{"compound": "amorphous SiO2 with 4.1 OH/nm²", "system": "reaction O-[C4H12NSi]* + HfCp(NMe2)3 → O-Hf(C5H5)(NMe2)2* + [C4H12NSi]NMe2 (HfCp(NMe2)3 = (cyclopentadienyl)tris(dimethylamido)hafnium) at a full inhibitor layer of bis(dimethylamino)dimethylsilane (bound by SiMe2(NMe2)2 + H* → SiC4H12N* + C2H7N; 2.1 per nm²), 1.45 nm² supercell, gas pressure 10 Pa", "method": "transition-state theory on optB88-vdW//r2SCAN+rVV10", "remark": "not checked against measurements; an unconfirmed saddle; one patch of a glass that a learned potential made; the slab has a lower form; with estimated vibrations", "log10 of the rate constant of the reaction from the adsorbed state in s⁻¹ (250 °C)": -14.8}